Formula & Space group & System & Theory & Remark & Result \\
\hline
Al₂N₂TaTi₃ & P-3m1 & uniaxially strained by -0.5% along [11-20] & DFT-PBEsol & - & density of states within about 0.4 eV of the Fermi level 0.389 states/eV per atom; energy relative to the unstrained cell 0.311 meV/atom; uniaxial stress, positive in tension -1.461 GPa \\
CrMn₃Mo₄ & P4/mmm & +3% biaxial (001) strain at constant perpendicular cell length & DFT-r2SCAN & doubtful & mean distance to the nearest neighbour 2.675 Å; shortest distance from Cr to its first shell of neighbours 2.650 Å; longest distance from Cr to its first shell of neighbours 2.650 Å \\